Simulation summary

At the PBEsol+DMFT level, RhPtO₂ (#166) shows a calculated E_g of 0.00 eV. According to evGW0@r²SCAN, Rb₂ZnO₂ (#72) has a calculated E_g of 4.17 eV. At the HSE06 hybrid DFT level, RbYIn₂Br₆ (#146) shows a calculated E_g of 3.73 eV. At the DFT (PBEsol) level, LuAgSSe (#166) shows a calculated E_g of 1.33 eV.